Calculated properties

ZnInGaO4 [#160], Si_O center, ordered configuration, O site coordinated by 1 Zn and 3 In, q = +4, off-site Si resembling an interstitial next to a vacancy / PBEsol (remark: its small supercell probably lowers the symmetry; rough, as an atom is too loosely held to be harmonic) / stretching constant k(Si–O) for the nearest O among atoms neighboring Si or its starting site: 22.7 eV/Å² / spring constant for stretching between silicon and each of the 2nd through 3rd closest oxygen atoms adjacent to it or to its initial position: 20.9 eV/Å² / Si–O bond-stretching force constant (4th closest O atom among the neighbours of Si and of its original site): 15.9 eV/Å² / stretching constant k(Si–In) for the nearest In among atoms neighboring Si or its starting site: 4.1 eV/Å² / Si–In bond-stretching force constant k (2nd closest In among the neighbours of Si and of its original site): 2.3 eV/Å² / stretching constant k(Si–In) for the 3rd nearest In among atoms neighboring Si or its starting site: 2.2 eV/Å²